Computed values

| crystal | system | theory | result |
|---|---|---|---|
| gaseous ZrCl3(OiPr) | name: trichloro(isopropoxo)zirconium | ωB97X-D3(BJ) | center–ligand internuclear distance R(Zr–Cl) 2.342 angstrom; r(Zr-O) 1.862 angstrom; smallest ∠(Cl–Zr–Cl) 110 degrees; largest ∠Cl–Zr–Cl 111 degrees; min ∠Cl-Zr-O 108 degrees; largest Cl–Zr–O bond angle 109 degrees |
| gaseous ZrCl(OMe)3⁺ | doublet, cation of: chlorotrimethoxozirconium | ωB97X-D3(BJ) | r(Zr-Cl) 2.332 angstrom; shortest Zr–O bond length (central atom to ligand) 1.868 angstrom; longest center-to-ligand Zr–O distance 2.214 angstrom; min ∠Cl-Zr-O 101 degrees; largest Cl–Zr–O bond angle 114 degrees; smallest ∠(O–Zr–O) 106 degrees |
| gaseous ZrCl(NH2)2 | name: diamidochlorozirconium | ωB97X-D3(BJ) | r(Zr-Cl) 2.373 angstrom; center–ligand internuclear distance R(Zr–N) 2.028 angstrom; Cl–Zr–N interatomic angle 122 degrees; θ_N-Zr-N 116 degrees |
| gaseous ZrCl2(NH2)2⁻ | doublet, anion of: diamidodichlorozirconium | ωB97X-D3(BJ) | center–ligand internuclear distance R(Zr–Cl) 2.477 angstrom; center–ligand internuclear distance R(Zr–N) 2.088 angstrom; θ_Cl-Zr-Cl 104 degrees; min ∠Cl-Zr-N 106 degrees; largest Cl–Zr–N bond angle 125 degrees; θ_N-Zr-N 92 degrees |